A (110) slab of RuRhAl2 (space group P4/mmm) (8.4 Å slab) was studied in DFT-LDA (remark: doubtful: it includes the strain energy of another functional's geometry), where its γ_surf equals 2.56 J m-2.